Computed values

[r²SCAN ΔSCF on HSE06 geometries] amorphous Al2O3 on an amorphous InGaZn4O7 substrate, Al atom (bonded to 5 O at 1.74 to 2.09 Å; 5.4 Å into the amorphous Al2O3 from the interface) in a stack (remark: atoms' shifts narrowly missed their lab check; one small model of the interface; the frozen core made Al's shifts 12% off in test molecules): ΔBE(Al 2p) vs. the amorphous Al2O3 interior mean = 0.00 eV